Q: What does GGA-PBEsol give for Li₂SrO₂ (space group I4₁/amd, #141)?
A: The softest optical mode frequency at q = 0 (negative if unstable) is -104.1 1/cm, the ⟨ε_∞⟩ is 3.533, the static refractive index n(0) averaged over directions is 1.880 and the n_e − n_o is -0.052.

Task: estimate the MACE-MPA-0 (machine-learned potential) result for TaAl₂C₃ (space group P3̄m1, #164) (-2% equibiaxial strain in (101̄0)).
Answer: softest optical mode frequency at q = 0 (negative if unstable) 83.59 1/cm